Crystal & Symmetry & Theory & Elastic modulus C44 [GPa] & Poisson's ratio from the Hill-averaged bulk and shear moduli & Polycrystalline longitudinal elastic wave velocity v_l [km s⁻¹] & Polycrystalline transverse sound velocity [km s⁻¹] & Debye temperature from elastic constants [K] \\
\hline
Sc5PdIn4 & #123 & PET-OMAD-S (machine-learned potential) & 54.18 & 0.300 & 4.369 & 2.337 & 282.6 \\
CsTmS2 & #194 & MACE-MPA-0 (machine-learned potential) & 24.36 & 0.248 & 3.890 & 2.253 & 243.6 \\
Cd8SeTe7 & R3m & MACE-MPA-0 (machine-learned potential) & 10.02 & 0.342 & 3.026 & 1.483 & 150.2 \\
Ta4Mo & #166 & PET-OMat-S (machine-learned potential) & 51.18 & 0.390 & 4.117 & 1.750 & 226.0 \\